formula, symmetry, system, theory, IP [eV]
FrSnAs, P63mc, "(10-10) surface, 7.3 Å film", BEEF-vdW, 3.05